First-principles data

crystal	case	functional	remark	binding energy with respect to atomic O (positive = exothermic binding), q = +1 → +1 [eV]	binding energy with respect to atomic O (positive = exothermic binding), q = 0 → 0 [eV]	energy gained on binding a free O atom with the Fermi level at the top of the 4H-SiC valence band [eV]	O binding energy Eb (free-atom reference, positive if bound, EF at 4H-SiC midgap) [eV]
•C≡Si3 center with O added close to the SiO2/4H-SiC{0001} interface	0.9 Å into the 4H-SiC from its (000-1) carbon-face interface with SiO2 (interface 2)	HISS	one site in one model; the site was built around H, so may be tight; a lower structure may be missing; not checked against measurements	4.30	3.55	4.20	3.55